Simulation summary

Calculations on structurally amorphous Co65Mo35 (melt-quenched, ferromagnetic initial moments, static lattice) with PBEsol + Kubo-Greenwood (remark: this method missed its lab check on glasses; a learned potential made the glass) yield a residual resistivity of one spin channel alone (spin parallel to the starting moments) of 220 μΩ cm and a residual resistivity of one spin channel alone (spin antiparallel to the starting moments) of 220 μΩ cm. With LDA + Kubo-Greenwood on PBEsol geometries, we obtain for structurally amorphous Co50Mo50 (melt-quenched, ferromagnetic initial moments, static lattice) (remark: the same calculation in PBEsol missed its lab check on glasses; a learned potential made the glass) a residual resistivity of one spin channel alone (spin parallel to the starting moments) of 210 μΩ cm and a residual resistivity of one spin channel alone (spin antiparallel to the starting moments) of 210 μΩ cm.